{"formula": "CrVP2O8F2", "sg": "P-1", "xc": "r²SCAN+U", "G-modulus [GPa]": 45.5, "elastic modulus (E) [GPa]": 111, "Poisson coefficient": 0.22, "mass density [g/cm^3]": 3.36, "bulk modulus under hydrostatic loading [GPa]": 64.3, "universal elastic anisotropy index": 3.5}
{"formula": "RaAu2S4O16", "sg": "C2/m", "xc": "r2SCAN", "energy above hull (E_hull) [meV/atom]": 0.0, "cohesion energy [eV/atom]": 4.21, "mass density [g/cm^3]": 4.23, "DFT+SOC formation energy [eV/atom]": -1.365}
{"formula": "MnMg2O4", "sg": "P4_122", "xc": "r²SCAN+U shifted to the HSE06 gap", "refractive index extrapolated to infinite wavelength": 2.03, "ε∞": 4.12, "optical constant n at 589 nm": 2.10, "long-wavelength birefringence": 0.019, "birefringence at 589 nm": 0.023, "constringence": 20}
{"formula": "AuU2Sb4", "sg": "P-4m2", "xc": "r²SCAN+rVV10", "magnitude of the U spin magnetic moment with spin-orbit coupling [μ_B]": 2.29}
{"formula": "Cs4Mg3F10", "sg": "Cmce", "xc": "r2SCAN", "bulk/shear modulus ratio": 2.13, "longitudinal sound velocity [km/s]": 3.85, "transverse sound velocity [km/s]": 2.07, "vm [km/s]": 2.31, "Debye temperature (ΘD) [K]": 263, "minimum lattice thermal conductivity [W m⁻¹ K⁻¹]": 0.65}
{"formula": "Zr2Au2Zn15", "sg": "R-3m", "xc": "r2SCAN", "Zr 4d partial density of states at the Fermi level per eV per Zr atom": 1.01, "Au 5d partial density of states at the Fermi level per eV per Au atom": 0.054, "Zn 3d partial density of states at the Fermi level per eV per Zn atom": 0.006}
{"formula": "SrCaCu2F8", "sg": "I-4", "xc": "r2SCAN", "volume per atom [Å3/atom]": 13.5}
{"formula": "Pb2AgLiBr6", "sg": "R3", "xc": "r²SCAN+rVV10", "density-of-states mass of conduction electrons [mₑ]": 6.6, "conduction band effective density of states Nc at 300 K [cm^-3]": 4.3e+20, "E_CB2 − E_CB1 [eV]": 0.07, "mh* [mₑ]": 4.6, "hole density-of-states effective mass [mₑ]": 13, "300 K effective density of valence-band states NV [cm^-3]": 1.1e+21}
{"formula": "PdSc3Si3", "sg": "C2/m", "xc": "r2SCAN", "ε1 at 633 nm": 5.0, "imaginary dielectric function ε2(633 nm)": 17}
{"formula": "AuLa3Ge2", "sg": "Pnma", "xc": "r2SCAN", "formation energy [eV/atom]": -0.90}
{"formula": "Zn5Au4Ag", "sg": "P4/mmm", "xc": "r2SCAN", "ε1 at 633 nm": -11, "imaginary dielectric function ε2(633 nm)": 9.2}
{"formula": "HfAgRbTeSeS", "sg": "P2_1/m", "xc": "r²SCAN+rVV10", "reflectance (λ = 450 nm) [%]": 35, "reflectance (λ = 550 nm) [%]": 30, "reflectance (λ = 633 nm) [%]": 27, "reflectance (λ = 650 nm) [%]": 27}
{"formula": "HfTl2Br5Cl", "sg": "I4mm", "xc": "r²SCAN+rVV10", "Tl-site Vzz [×10²¹ V/m²]": 2.13, "electric field gradient asymmetry η at the thallium nucleus": 0.11, "Hf-site Vzz [×10²¹ V/m²]": -7.78, "electric field gradient asymmetry η at the hafnium nucleus": 0.00, "abs(CQ) for Hf [MHz]": 634, "max. NQR freq. (Hf) [MHz]": 136}
{"formula": "CuBaF6", "sg": "R-3m", "xc": "r2SCAN", "ε1 at 633 nm": 3.2, "imaginary dielectric function ε2(633 nm)": 1.0}
{"formula": "ScY2Ge2", "sg": "P4/mbm", "xc": "r2SCAN", "average interband ε₂ between 800 and 2500 nm": 18}
{"formula": "SnGaPd2Sr", "sg": "P4/nmm", "xc": "r2SCAN", "closest Pd–Ga contact distance [Å]": 2.54, "closest Pd–Sn contact distance [Å]": 2.67, "closest Sr–Ga contact distance [Å]": 3.42}
{"formula": "Ni2BaSb2", "sg": "I4/mmm", "xc": "r2SCAN", "closest Ni–Sb contact distance [Å]": 2.53, "closest Ba–Sb contact distance [Å]": 3.60}
{"formula": "CsLiTcI6", "sg": "P312", "xc": "r²SCAN+rVV10", "max. NQR freq. (I) [MHz]": 248}
{"formula": "Cr2InRbO8", "sg": "C2/m", "xc": "r2SCAN", "m*h,b [mₑ]": 1.9, "hole effective mass mh* at 10° to the [10−1] axis [mₑ]": 7.0, "hole effective mass mh* at 14° to the [101] axis [mₑ]": 19}
{"formula": "BiCa3As", "sg": "Pmmn", "xc": "r²SCAN+rVV10", "electron effective mass along [100] [mₑ]": 0.37, "me* along c [mₑ]": 0.48, "conduction-band effective mass along b [mₑ]": 1.1}
{"formula": "PaPb2Rb2S6", "sg": "C2/m", "xc": "r²SCAN+rVV10", "ε1 at 633 nm": 5.8, "imaginary dielectric function ε2(633 nm)": 0.27}
{"formula": "ReEuN3", "sg": "C2/c", "xc": "r2SCAN", "calculated electronic band gap [eV]": 0.14}
{"formula": "NiHf2P2", "sg": "P6_3/mmc", "xc": "r2SCAN", "Drude plasma frequency [eV]": 2.60, "rms band velocity at the Fermi level [×10⁵ m/s]": 5.44, "ρλ [×10⁻¹⁶ Ω m²]": 42.3, "ħω_p,min [eV]": 2.55, "largest principal plasma frequency [eV]": 2.63, "product of resistivity and electron mean free path along the most favourable axis [×10⁻¹⁶ Ω m²]": 41.1}
{"formula": "PdBr4Cl", "sg": "P-1", "xc": "r²SCAN+rVV10", "closest Br–Cl contact distance [Å]": 2.22, "closest Pd–Br contact distance [Å]": 2.46}